First-principles data

GaAl$_2$P$_3$ [I-4m2, #119] was studied in PBE0@PBE, where its theoretical direct band gap equals 3.232 eV.